Computed values

Formula; Space group; Theory; Remark; E_form [eV per atom]
C2GePb2Sn; I-4m2; HSE; -; 1.07
K3La3S3Se2Te; Cm; N12; -; -1.69
CuK2RbSe2; I4/mmm; PET-MAD-S 1.6 (machine-learned potential); -; -0.99
Hf2TiCN; R3m; SCAN+rVV10; doubtful: it includes the strain energy of another functional's geometry; -1.30
Al2Cu3Ni; P-3m1; PET-OMat-S (machine-learned potential); -; -0.05
Br5ClPb2Sr; Cm; r2SCAN+rVV10; -; -1.73
GeO7SiY2; P2_1/m; SOGGA11; doubtful: it includes the strain energy of another functional's geometry; -2.59
Br6CaPb2; C2/m; r²SCAN; doubtful: it includes the strain energy of another functional's geometry; -1.60
Cl2F2InK; P4/mmm; r²SCAN; -; -2.32
Ba2KOSb; P4/mmm; HSE; -; -1.60
BeCdTe3Zn; Cc; r²SCAN; -; -0.51
LiSeSbS; Pm; rev-vdW-DF2; -; -0.69
CuPt; P4/nmm; optB88-vdW; -; -0.10
Ag2Bi2S3Se; C2; PET-MAD-S 1.6 (machine-learned potential); -; -0.31
BaMgO2; P4/nmm; r²SCAN; -; -2.89
NbRh3Al2; P4/mmm; LDA; doubtful: it includes the strain energy of another functional's geometry; -0.89